First-principles data

At the HISS level, substitutional Zn on an Hf site near the amorphous HfO$_{2}$/amorphous In$_{3}$GaZn$_{2}$O$_{8}$ interface (2.0 Å deep into the amorphous HfO$_{2}$ from interface 1, 8-fold coordinated by O, Fermi level at a-In$_{3}$GaZn$_{2}$O$_{8}$ VBM, hcp Zn and hcp Hf as references) (remark: one site in one model; not converged with the cell's size; a hybrid's energy for a metal is a doubtful reference; not checked against measurements) shows a formation energy (charge +2) of 5.76 eV.
At the r2SCAN+rVV10//rev-vdW-DF2 level, Ni(CH$_{2}$CHCH$_{2}$) at Ni-terminated Ni$_{2}$Si(100) (δ phase, b < a < c axis convention) precovered by 8.6 SiCl per nm² (1.05 nm² surface supercell) (remark: the same calculation in rev-vdW-DF2 missed its lab check on clean surfaces; the layer rearranges into a lower form than its reference) shows a formation energy (against Ni(s), CH4(g) and H2(g)) of 4.18 eV.
According to optB88-vdW//rev-vdW-DF2, atomic H adsorbed on Si-terminated CoSi2(111) precovered with 2.7 Me-amd per nm² (1.49 nm² cell, Me-amd: N,N'-dimethylacetamidinate) (remark: the same calculation in rev-vdW-DF2 missed its lab check on clean surfaces; the layer rearranges into a lower form than its reference) has a formation energy (against H2(g)) of -0.26 eV.
According to r2SCAN, substitutional Ga on an Si site near the amorphous SiO$_{2}$/amorphous InGaZnO$_{4}$ interface (1.8 Å into the amorphous SiO2 from interface 2, at a site bonded to 4 O, Fermi level at the VBM of amorphous InGaZnO4, against α-Ga and Si) (remark: one site in one model; not converged with the cell's size; not checked against measurements) has a formation energy (charge -1) of 5.13 eV.
At the rev-vdW-DF2 level, AlHI adsorbed on θ-CuAl$_{2}$(101) (Al/Cu-terminated) (remark: this method missed its lab check) shows a formation energy (against Al(s) and HI(g)) of -1.57 eV.
At the rev-vdW-DF2 level, atomic Co adsorbed on Co/Si-terminated CoSi(100) precovered with 12.8 Si per nm² (1.17 nm² cell) (remark: this method missed its lab check on clean surfaces; the surface itself rearranges) shows a formation energy (against Co(s)) of -0.21 eV and a change in adsorption energy from the clean surface (positive if weaker) of -1.33 eV.
At the r2SCAN level, the C interstitial near the SiO$_{2}$/4H-SiC(11-20) interface (2.5 Å into the amorphous SiO2 from interface 2, bonded to 2 O + 1 Si at charge +2, bonded to 2 O + 1 Si at charge -2, Fermi level at the VBM of 4H-SiC, against graphite) (remark: one site in one model; includes a wider rearrangement of the stack; its rebonding leaves an atom further out short of a bond; not checked against measurements) shows a formation energy (charge -1) of 5.34 eV and a formation energy (charge -2) of 8.09 eV.
At the RPBE//rev-vdW-DF2 level, AlHCp adsorbed on Al/Ru-terminated RuAl(110) (remark: the same calculation in rev-vdW-DF2 missed its lab check; an adsorbate's ring lies on the surface, and has nearly left its metal; some starts fell apart, so it may be short-lived) shows a formation energy (against Al(s), CH4(g) and H2(g)) of 5.06 eV.